DFT results

Hf2Zr2CN2 (R3m), -0.75% biaxial strain in the (0001) plane
functional: SevenNet-l3i5 (machine-learned potential)
energy difference ΔE with respect to the unstrained lattice: 1.979 meV atom⁻¹
half-trace of the in-plane stress tensor (compression negative): -3.018 GPa

Ta2Nb2AsBi3 (C2), -1% biaxial strain in the (001) plane
functional: DFT-LDA
remark: doubtful
energy difference ΔE with respect to the unstrained lattice: 4.535 meV atom⁻¹